Q: What does r2SCAN, initial state alone give for Pt<sub>3</sub>O<sub>11</sub>N<sub>2</sub> in No. 149 (element: O)?
A: The mean initial-state O 1s core-level binding energy is 530.61 eV and the initial-state ΔE<sub>B</sub> of O 1s (max − min over sites) is 6.37 eV.